Q: What does MS-B86bl give for Al3NiW2 (R-3m)?
A: The volume per atom is 14 Å^3/atom.

Q: What does r2SCAN meta-GGA give for Zn3PbTe4 (R3m)?
A: The directional harmonic mean hole mass ⟨1/m_h*⟩⁻¹ is 0.445 m₀.

Q: What does r2SCAN meta-GGA give for PdPtNi2V2 (Pmm2)?
A: The mean interatomic distance between nickel and its 12 nearest neighbouring atoms is 2.619 angstrom.

Q: What does HSE06 hybrid DFT give for Mo3NbTa (R3m)?
A: The ΔE_f is -0.2 eV atom⁻¹.

Task: estimate the MACE-MPA-0 (machine-learned potential) result for ZnLiCsO2 (P3m1).
Answer: ΔE_f -1.5 eV atom⁻¹

Q: What does HSE06 hybrid DFT give for Zn4MgSe4Te (Cm)?
A: The calculated minimum direct band gap is 2.175 eV.

Q: What does MACE-MPA-0 (machine-learned potential) give for ScZn3GaO6 (R3m)?
A: The ΔE_f is -2.1 eV atom⁻¹.

Task: estimate the CAM-B3LYP result for TaNO (I41md) (remark: doubtful: it includes the strain energy of another functional's geometry).
Answer: ΔE (vs. P21/c phase) 25.16 meV per atom

Q: What does rev-vdW-DF2 give for Bi2O2BrI (P4mm)?
A: The m_e* is 0.38 m₀.

Q: What does DFT-LDA give for TaScO4 (I4_1/a)?
A: The m_e* is 1.63 m₀.

Q: What does DFT-LDA give for Nb2HfO4 (I4_1/amd) (remark: doubtful: it includes the strain energy of another functional's geometry)?
A: The ΔE_f is -2.7 eV atom⁻¹.

Task: estimate the r2SCAN meta-GGA result for Co5NbTi4 (P4/mmm) (external pressure of 1.5 GPa).
Answer: change in cell volume -0.878 %

Q: What does vdW-DF3-opt2 give for N3Cl (Cmc2_1)?
A: The volume per atom is 16 Å^3/atom.

Q: What does r2SCAN meta-GGA give for Al7CdCa2 (P4mm)?
A: The ΔE_f is -0.2 eV atom⁻¹.

Q: What does r2SCAN meta-GGA give for La4Ba3O9 (R-3) (remark: doubtful)?
A: The directional harmonic mean hole mass ⟨1/m_h*⟩⁻¹ is 1.897 m₀.

Q: What does mBJ give for CaTaNO2 (P4mm) (remark: doubtful)?
A: The directional harmonic mean hole mass ⟨1/m_h*⟩⁻¹ is 0.837 m₀.

Q: What does r²SCAN+rVV10 give for Mg4Se3O (P-43m)?
A: The volume per atom is 21 Å^3/atom.

Q: What does HSE06 hybrid DFT give for P-AlTi3C (+2.25% uniaxial deformation along [110], cell otherwise fixed)?
A: The density of states within about 0.2 eV of the Fermi energy is 0.450 states/eV per atom, the E_strained − E_unstrained is 6.807 meV per atom and the axial stress under uniaxial loading (tensile positive) is 6.589 GPa.

Q: What does rev-vdW-DF2 give for SnNb4Sc4Ge3 (I4mm) (remark: doubtful: it includes the strain energy of another functional's geometry)?
A: The enthalpy of mixing ΔH_mix from the P4/nmm end members ScNbGe and ScNbSn is 16.56 meV per atom.

Task: estimate the DFT (PBEsol) result for Rh2BaB2 (I4/mmm).
Answer: intrinsic resistivity at 300 K 23 uOhm cm

Task: estimate the r2SCAN meta-GGA result for BiTeO (I4/mmm).
Answer: density 8.204 g/cc, average distance from each atom to its closest neighbor 2.497 angstrom, unit cell dimension a 4.102 angstrom, length of lattice vector c 16.96 angstrom and first-shell ⟨d⟩ at the Te site 2.725 angstrom

Task: estimate the r2SCAN meta-GGA result for paramontroseite VO2 (Pnma) (-2% biaxial strain parallel to (001)) (remark: without LO-TO splitting).
Answer: ω_max(Γ) 629 cm^-1
Experimentally, unstrained VO2 (low-temperature phase, P21/c) has a highest zone-centre phonon of 710 cm⁻¹ (infrared-active, E perpendicular to a_m, infrared spectroscopy).

Q: What does DFT-LDA give for NiSrGe2 (R-3m)?
A: The density of states within about 0.2 eV of the Fermi energy is 0.337 states/eV per atom and the average Fermi velocity is 6.547 10⁵ m/s.

Task: estimate the DFT (PBEsol) result for RbAu3S2 (P-3m1) (on the lattice of RbAu3Se2).
Answer: calculated minimum direct band gap 1.804 eV

Task: estimate the r²SCAN+D3(BJ) result for ZrAs2O6F2 (P-3m1) (external pressure of 6 GPa).
Answer: volume per atom 12 Å^3/atom

Task: estimate the DFT-LDA result for chalcopyrite FeAgSe2 (I-42d).
Answer: largest on-site spin moment 2.668 μ_B

Task: estimate the MS2 result for V3Pd (Cmmm).
Answer: density of states within about 0.2 eV of the Fermi energy 1.073 states/eV per atom and average Fermi velocity 3.076 10⁵ m/s

Q: What does rSCAN give for Ga3AlS6 (P1) (remark: doubtful: it includes the strain energy of another functional's geometry)?
A: The ΔE_f is -0.9 eV atom⁻¹.

Task: estimate the AM05 result for InCu5 (P-62m).
Answer: calculated band gap 0.0 eV

Q: What does HSE06 hybrid DFT give for V2Nb (Fd-3m) (remark: without LO-TO splitting)?
A: The ω_max(Γ) is 308 cm^-1.

Task: estimate the DFT (PBEsol) result for CdSr2S3 (Immm).
Answer: calculated band gap 2.0 eV

Q: What does PET-OMat-S (machine-learned potential) give for RuNi (P-3m1)?
A: The volume per atom is 13 Å^3/atom.